LDA predicts that GaPOSe2S (P1) has a ΔE_mix vs. P1 GaPOS3 and P1 GaPOSe3 of -0.262 meV/atom.